Simulation summary

Sr2SiGeF2 (space group Cm, no. 8) was studied in GGA-PBEsol, where its reciprocal of the direction-averaged inverse hole effective mass equals 1.039 m_e and its mixing energy relative to SrGeF and SrSiF in the R-3m structure equals 5.585 meV/atom.
The (11-20) surface plane of ZnInAsSe (space group R3m, no. 160) (film 8.3 angstroms in thickness) was studied in DFT-LDA, where its ionization energy equals 5.45 eV.
Sc6AsS5 (space group C2/m) was studied in SevenNet-0 (machine-learned potential), where its formation energy per atom equals -1.81 eV/atom.
The (10-10) surface plane of Mg3Y3PtSi2 (space group P-62m, no. 189) (film 18.6 angstroms in thickness) was studied in r2SCAN+SOC, where its specific surface energy equals 1.36 J/m^2.
A neutral Si vacancy defect (4-fold site) in CaZrFe4Si4 (space group P4/mmm, no. 123) (40-atom supercell) was studied in GGA-PBEsol, where its density of states N(E) averaged over approximately EF ± 0.4 eV equals 0.868 states/eV per atom, its spin polarization near EF equals 3.80 % and its largest local magnetic moment (spin contribution) equals 1.639 μ_B.
A neutral Cu interstitial in CdHgSeTe (space group P3m1, no. 156) (48-atom simulation cell, with respect to the elemental phases) was studied in GGA-PBEsol (remark: doubtful), where its energy of formation equals 1.00 eV.
Within GAM, ScTi2PtN (space group I4/mcm, no. 140) is found to have a density of states N(E) averaged over approximately EF ± 0.2 eV of 0.509 states/eV per atom.
LiGaSeS (space group I2_12_12_1, no. 24) was studied in WC (remark: doubtful: it includes the strain energy of another functional's geometry), where its formation energy per atom equals -1.00 eV/atom.
Within r²SCAN, the (110) surface of RuPdZnGa (space group F-43m) (6.4 Å film) is found to have a density of states N(E) averaged over approximately EF ± 0.2 eV of 0.616 states/eV per atom.
A Ti substitutional on vanadium in Mg2VRh5B2 (space group P4/mbm, no. 127) (1 out of 4) was studied in r²SCAN (remark: doubtful), where its net spin magnetic moment per cell equals 1.289 μ_B.
Within r2SCAN+SOC, a neutral Sr vacancy defect (site 1 of 3) in ordered Sr0.75Ca0.25Ag (space group P4/mmm, no. 123) (32-atom simulation cell, with respect to the elemental phases) is found to have an energy of formation of 1.39 eV.
Within GGA-PBEsol, the (110) surface plane of AgInSn (space group F-43m, no. 216) (film 9.3 angstroms in thickness) is found to have a specific surface energy of 0.58 J/m^2.
V substituting for Ti in L12 TiPd3 (space group Pm-3m) (1 in 8) was studied in WC (remark: doubtful), where its density of states N(E) averaged over approximately EF ± 0.4 eV equals 0.540 states/eV per atom and its net spin magnetic moment per cell equals 1.857 μ_B.
Within GAM, Sb substituting for Sn in MgSc2Sn (space group P4/mmm) (1 in 8) is found to have a density of states N(E) averaged over approximately EF ± 0.4 eV of 1.010 states/eV per atom.
Within rVV10+SOC, UB2C (space group Pmma) (remark: doubtful: it includes the strain energy of another functional's geometry) is found to have a formation energy per atom of -0.47 eV/atom.
Within r²SCAN, a neutral Al interstitial in YNi2Al2 (space group I4/mmm, no. 139) (30-atom supercell) is found to have a displacement d_max of the most displaced host atom of 0.566 Å.